Calculated properties

| Formula | Space group | System | Theory | Remark | Defect formation energy [eV] |
|---|---|---|---|---|---|
| HfZr<sub>2</sub>TiN<sub>4</sub> | R3m | neutral V<sub>Zr</sub> (site 2 of 2), vs. pure elements, 32 atoms/cell | GGA-PBE | doubtful: it includes the strain energy of another functional's geometry | 2.28 |